NiPt2IrSi2 (R-3m) was studied in DFT (LDA), where its atomic volume equals 14.5 A^3/atom. TiSnPb2O6 (Fm-3m) was studied in SevenNet-0 (machine-learned potential), where its frequency of the lowest Γ-point optical mode (negative values denote imaginary frequencies) equals -136.8 1/cm. Zr2SnBaO6 (P4/mmm) was studied in WC (remark: doubtful: it includes the strain energy of another functional's geometry), where its formation energy equals -2.89 eV atom⁻¹. Within DFT (PBE), ordered Sn0.5Ge2.5N4 (F-43m) (-0.8% [001] uniaxial strain) is found to have an average electron effective mass of 0.15 m_e. Ge2Ga2Te5 (P-3m1) was studied in rev-vdW-DF2, where its a equals 4.131 Å, its c equals 16.51 Å, its density equals 6.280 g/cm^3 and its ⟨d_NN⟩ equals 2.843 Å. MoPI (P-6m2) was studied in optB88-vdW, where its net magnetization equals 0.32 μB per atom. Within DFT (PBE), ordered In0.75Ga0.25P0.75As0.25 (Imm2) (Imm2 configuration, 50% heteroatomic pairs) is found to have an atomic volume of 25.7 A^3/atom. Cd5LiO3F5 (R3m) (+0.5% equibiaxial strain in (0001)) was studied in DFT (PBEsol), where its a equals 6.730 Å, its c equals 16.02 Å, its density equals 5.644 g/cm^3, its ⟨d_NN⟩ equals 2.151 Å, its min. O–1NN distance equals 2.136 Å and its longest O–X distance (X = first-shell neighbor) equals 2.243 Å. Mn4HfCa5O15 (R-3m) was studied in PBE+U, where its formation energy equals -2.71 eV atom⁻¹. WCePb2S6 (P4/mmm) was studied in DFT (PBEsol), where its spin polarisation in the vicinity of the Fermi level equals 29.32 %. Within WC, Ga6Fe6Hf (Immm) is found to have a density of states within about 0.4 eV of the Fermi energy of 0.562 states/eV per atom, a spin polarisation in the vicinity of the Fermi level of -29.67 % and a maximum local spin moment of 1.818 μ_B. Within DFT (PBEsol), a 2D sheet of Sb2Se3 (uniaxial Δa/a_0 = +2%, with a the shortest lattice vector) is found to have a transverse in-plane strain ε_trans of -1.174 %.